Computed values

Calculations on a single Ga atom adsorbed on Ta(110) with r²SCAN+rVV10 yield a distance to the nearest Ta atom (at its lowest site) of 2.58 Å, a height above the clean surface's outermost atom (at its lowest site) of 1.80 Å, a Bader charge (at its lowest site) of -0.43 e and a magnitude of its Hirshfeld spin moment (at its lowest site) of 0.00 μB.